Computed values

With rev-vdW-DF2, we obtain for SiH3(NEt2) adsorbed on bare RuAl(110) (coverage 1.00 per nm², reacted: split into SiC4H11N (on Al and Ru) and 2 × H (on Ru), 2 Si-H bonds opened) (remark: the same calculation in r2SCAN+rVV10 missed its lab check; other products may be lower) an energy change on reactive adsorption of the gas-phase molecule (negative if exothermic) of -3.80 eV.
Calculations on SiH4 on pristine hexagonal wurtzite ZnO(10-10) (coverage 0.75 per nm², reacted: split into SiH3 (on O) and H (on Zn), 1 Si-H bond opened) with r²SCAN+rVV10 (remark: not checked against measurements; other products may be lower) yield an energy change on reactive adsorption of the gas-phase molecule (negative if exothermic) of -1.67 eV.
Calculations on CO on a-SiO2 with 2.1 Me3SiO and 2.1 OH per nm² (coverage 0.69 per nm², reacted: C2H3O (with CH3 from the surface, on Si)) with HSE06-D3//r²SCAN+rVV10 (remark: not checked against measurements; one small patch, and a learned potential made the glass; the surface is metastable, as it has a lower form; other products may be lower) yield an energy change on reactive adsorption of the gas-phase molecule (negative if exothermic) of -0.28 eV.
With rev-vdW-DF2//r²SCAN+rVV10, we obtain for AlMe3 adsorbed on Si0.5Ge0.5(100)-(2×1), with one H on each dimer atom (coverage 0.82 per nm², reacted: split into AlC2H6 (on Ge) and CH3 (on Si), 1 Al-C bond opened) (remark: not checked against measurements; one random arrangement of the alloy; counts from the monomer, though the vapour can be largely dimers; other products may be lower) an energy change on reactive adsorption of the gas-phase molecule (negative if exothermic) of -0.88 eV.
With r²SCAN+rVV10, we obtain for SiH3(NEt2) adsorbed on bare Rh(111) (coverage 1.01 per nm², reacted: split into SiC4H10N (on Rh) and 3 × H (on Rh), 3 Si-H bonds opened) (remark: this method missed its lab check) an energy change on reactive adsorption of the gas-phase molecule (negative if exothermic) of -4.70 eV.
Calculations on SOCl2 on Si(100)-(2×1) where every dimer carries one OH on one atom and one H on the other, the OH always on the same side of the row (coverage 0.85 per nm², reacted: split into SCl2 (unbound) and O (on Si), 1 S-O bond opened) with HSE06-D3//r²SCAN+rVV10 (remark: not checked against measurements; other products may be lower) yield an energy change on reactive adsorption of the gas-phase molecule (negative if exothermic) of -2.84 eV.
Calculations on SiH2Cl2 adsorbate on the clean (110) surface of molybdenum (coverage 0.89 per nm², reacted: split into SiH2 (on Mo) and 2 × Cl (on Mo), 2 Si-Cl bonds opened) with r²SCAN+rVV10 (remark: this method missed its lab check; other products may be lower) yield an energy change on reactive adsorption of the gas-phase molecule (negative if exothermic) of -4.74 eV.
With r²SCAN+rVV10, we obtain for Cr(CO)6 adsorbate on the clean (0001) surface of ruthenium (coverage 0.99 per nm², reacted: split into CrC4O4 (on Ru) and 2 × CO (on Ru), 2 Cr-C bonds opened) (remark: this method missed its lab check; other products may be lower) an energy change on reactive adsorption of the gas-phase molecule (negative if exothermic) of -4.29 eV.
With rev-vdW-DF2//r²SCAN+rVV10, we obtain for HBr adsorbed on fluorinated β-Ga2O3(010), with 2.9 terminal F and 8.7 bridging F per nm² (coverage 0.73 per nm², reacted: split into Br (on Ga) and H (on F), 1 Br-H bond opened) (remark: not checked against measurements; the surface is metastable, as it has a lower form; other products may be lower) an energy change on reactive adsorption of the gas-phase molecule (negative if exothermic) of -0.90 eV.
With r²SCAN+rVV10, we obtain for SiH2Cl2 on the bare GaAs(110) surface (coverage 0.74 per nm², reacted: split into SiH2Cl (on As) and Cl (on Ga), 1 Si-Cl bond opened) (remark: this method missed its lab check; other products may be lower) an energy change on reactive adsorption of the gas-phase molecule (negative if exothermic) of -1.13 eV.
Calculations on O3 adsorbed on aminated monoclinic HfO2(001), with 3.8 bridging NH2 and 3.8 bridging OH per nm² (coverage 0.95 per nm², reacted: split into O2H (with H from the surface, on Hf) and NOH2 (with NH2 from the surface, unbound), 1 O-O bond opened) with rev-vdW-DF2//r²SCAN+rVV10 (remark: not checked against measurements; the surface is metastable, as it has a lower form; other products may be lower) yield an energy change on reactive adsorption of the gas-phase molecule (negative if exothermic) of -1.36 eV.
With r²SCAN+rVV10, we obtain for HI adsorbed on the clean, buckled-dimer Ge(100)-p(2×2) surface (coverage 0.78 per nm², reacted: split into I (on Ge) and H (on Ge), 1 I-H bond opened) (remark: this method missed its lab check) an energy change on reactive adsorption of the gas-phase molecule (negative if exothermic) of -2.29 eV.
Calculations on XeF2 adsorbate on the clean (111) surface of platinum (coverage 0.94 per nm², reacted: split into Xe (on Pt) and 2 × F (on Pt), 2 Xe-F bonds opened) with vdW-DF2 (remark: the same calculation in r2SCAN+rVV10 missed its lab check; other products may be lower) yield an energy change on reactive adsorption of the gas-phase molecule (negative if exothermic) of -2.78 eV.
Calculations on acetylacetone (enol) adsorbed on bare rutile TiO2(110) (coverage 0.87 per nm², reacted: split into C5H7O2 (on Ti) and H (on O), 1 O-H bond opened) with ωB97M-V//r²SCAN+rVV10 (remark: depends on the slab's thickness; other products may be lower) yield an energy change on reactive adsorption of the gas-phase molecule (negative if exothermic) of -2.44 eV.
With r²SCAN+rVV10, we obtain for SiMe2Cl2 adsorbed on bare W(110) (coverage 0.88 per nm², reacted: split into SiC2H6 (on W) and 2 × Cl (on W), 2 Si-Cl bonds opened) (remark: this method missed its lab check; other products may be lower) an energy change on reactive adsorption of the gas-phase molecule (negative if exothermic) of -3.28 eV.
With r²SCAN+rVV10, we obtain for H2O adsorbed on bare TiN(111), ending in Ti (coverage 1.08 per nm², reacted: split into OH (on Ti) and H (on Ti), 1 O-H bond opened) (remark: this method missed its lab check; the slab's magnetism is unchecked; the slab's magnetism is probably much exaggerated; other products may be lower) an energy change on reactive adsorption of the gas-phase molecule (negative if exothermic) of -4.11 eV.